First-principles data

Q: What does PBE give for a (11-20) slab of ordered Mg0.5Zn0.5O (R-3m) (9.0-Å-thick slab) (remark: doubtful: it includes the strain energy of another functional's geometry)?
A: The E_surf is 1.67 J m⁻².

Q: What does PBE give for TiSnSe (P3m1)?
A: The electronic DOS in a window of about ±0.2 eV centered on the Fermi energy is 0.596 states/eV per atom and the ⟨v_F⟩ is 4.122 10⁵ m/s.

Task: estimate the PBE result for Nb2CN (Imm2).
Answer: volume per atom 11.2 A^3/atom

Task: estimate the PW91 result for a (001) film of AuGa (about 13 Å thick, with Sn for the outermost Ga).
Answer: electronic DOS in a window of about ±0.2 eV centered on the Fermi energy 0.440 states/eV per atom

Task: estimate the HSE06@PBE result for a two-dimensional (2D) nanosheet of ordered WS0.5Se1.5 (P2/m) (1L) (remark: doubtful).
Answer: valence band maximum below the vacuum level 5.22 eV

Q: What does vdW-DF give for a (11-20) slab of ordered Na0.75Li0.25S (P-6m2) (6.5-Å-thick slab)?
A: The calculated minimum direct band gap is 1.366 eV.

Q: What does PBE give for HfZr2CN2 (P-3m1)?
A: The electronic DOS in a window of about ±0.4 eV centered on the Fermi energy is 0.290 states/eV per atom.

Q: What does r2SCAN give for the (11-20) surface of TaNbN2 (P-6m2) (8.8 Å film) (remark: doubtful: it includes the strain energy of another functional's geometry)?
A: The E_surf is 3.34 J m⁻².

Task: estimate the PBEsol result for ordered Al0.25In0.75As (P-43m).
Answer: formation energy per atom -0.25 eV atom⁻¹

Q: What does LDA give for a two-dimensional (2D) nanosheet of brucite-type H2NiO2 (3 layers thick)?
A: The E_vac − E_CBM is 1.23 eV.

Task: estimate the PBE result for a Cl-on-Te substitution (ClTe) in a sheet of HfSeTe (with 25% chlorine) (remark: doubtful).
Answer: vacuum work function 4.43 eV

Task: estimate the PBE result for intermetallic CoCu3 (Fm-3m).
Answer: a 5.737 angstrom, density 8.781 g/cm^3, mean nearest-neighbor separation 2.484 angstrom and separation of the closest pair of atoms 2.484 angstrom

Q: What does PBEsol0 give for BiTaO4 (bismuth tantalum oxide) (Pmn21)?
A: The calculated VBM–CBM gap is 4.06 eV.
In the lab, BiTaO4 (phase not stated) shows a band gap of 2.7 eV.

Q: What does PET-MAD-S 1.6 (machine-learned potential) give for an In-on-Zn substitution (InZn) in intermetallic Ti2PdZn (P4mm) (1 in every 8 substituted)?
A: The ΔE_sub is 0.31 eV.

Task: estimate the LDA result for Mn substituting for Cu in stannite Cu2HgSnSe4 (I-42m) (25% Mn) (remark: doubtful: the moment doesn't fit the electron count, so bands are partly filled on this k-mesh).
Answer: total magnetic moment per cell 4.397 Bohr magnetons and highest spin magnetic moment among all atomic sites 3.912 Bohr magnetons

Q: What does LDA give for the (010) surface of IrPtSi2 (P21/m) (3.5 Å film) (remark: doubtful: it includes the strain energy of another functional's geometry)?
A: The E_surf is 1.93 J m⁻².